Calculated properties

Within DFT-r2SCAN, monoclinic CrMoVW2 (space group P21/m) is found to have a C11 of 409 GPa, a C12 of 149 GPa, a C13 of 163 GPa, a C22 of 400 GPa, a C23 of 185 GPa and a C33 of 377 GPa.